First-principles data

Q: What does rev-vdW-DF2//r²SCAN+rVV10 give for the reaction N-H* + HfCl4 → N-HfCl3* + HCl at a full inhibitor layer of benzoic acid (bound by PhCOOH + NH2* → C7H5O2* + NH3; 4.3 per nm²), less one molecule per cell, on a-Si3N4 surface bearing 4.3 NH2 groups and 4.3 NH groups per nm² (slab cell with a surface area of 1.16 nm²) (remark: not checked against measurements; its edge-sharing tetrahedra may be unusually reactive; one patch of a glass that a learned potential made; the slab has a lower form)?
A: The ΔE_TS (vs. separated reactants) is 1.25 eV, the activation barrier from the adsorbed state is 1.77 eV, the ΔE_TS = E_TS(with inhibitor) − E_TS(without inhibitor), best site on each surface is 2.32 eV, the ΔE, separated reactants → adsorbed products is 1.11 eV and the reaction energy between isolated reactants and isolated products is 0.66 eV.

Q: What does r²SCAN+rVV10 give for a lone Cu adatom on the In-alloyed Mo(110) surface, with In in 25% of top-layer sites (remark: this method missed its lab check on metal adatoms; the added element's arrangement is assumed)?
A: The adatom binding energy relative to the free atom (negative = bound) is -3.701 eV.

Task: estimate the r2SCAN result for interstitial Li in C in Fd-3m.
Answer: distance between Li and its nearest neighbor C in the 0 charge state 1.62 Å

Task: estimate the ωB97M(2)//PBE0-D3(BJ) result for the gas-phase reaction Ti(NMe2)3(Me-amd) → Ti(NMe2)2(Me-amd) + NMe2 (Me-amd: N,N'-dimethylacetamidinato) (remark: not checked against measurements).
Answer: bond dissociation enthalpy at 298 K 285.6 kJ/mol

Task: estimate the transition-state theory on rev-vdW-DF2//r²SCAN+rVV10 result for the etch step (*Si)2(*SiH)GeF + HF(g) + H2O(g) → (*Si)2GeF2 + *SiH2 + H2O(g) (HF breaking the Ge-Si dimer bond, with H2O as the proton's relay; Ge in place of the reacting Si atom) on H-terminated Si(100)-(2×1), one H per dimer atom (A = 1.18 nm² per surface cell) (remark: r2SCAN+rVV10 missed its lab check on barriers).
Answer: log10 of the kinetic constant in s⁻¹ for the adsorbed molecule passing over the barrier at 25 °C -11.9, log10 of the kinetic constant in s⁻¹ for the adsorbed molecule passing over the barrier at 250 °C -1.8 and log10 of the kinetic constant in s⁻¹ for the adsorbed molecule passing over the barrier at 600 °C 3.5

Task: estimate the HSE06//r²SCAN+rVV10 result for the (111) surface of cubic bixbyite In2O3, initially clean, after substitution of 2 Br for each of 5.1 O atoms per nm² (A = 1.78 nm² per surface cell) (remark: a rebuilt layer, which a real surface needn't reach).
Answer: vacuum-referenced VBM of the slab's upper half -8.12 eV and lowest unoccupied state in the upper half of the slab, referenced to the vacuum level -5.12 eV

Task: estimate the PBE0-D3(BJ) result for the gas-phase reaction Si2Cl6 + HF → Si(SiCl3)FCl2 + HCl.
Answer: transition-state imaginary wavenumber (magnitude) 438 cm-1, breaking F-H bond length in the transition state 1.099 Å, breaking Si-Cl bond length in the transition state 2.421 Å, TS Cl-H bond distance (bond being made) 1.587 Å and TS Si-F bond distance (bond being made) 1.856 Å

Q: What does scalar-relativistic ωB97M-V give for an isolated pair of neutral Te and Os atoms (lowest electronic state found, relative to the separate atoms) (remark: not checked against measurements; lacks spin-orbit coupling, which matters here)?
A: The energy relative to the separated atoms at R = 2 Å is 0.157 eV and the energy relative to the separated atoms at R = 2.2 Å is -2.280 eV.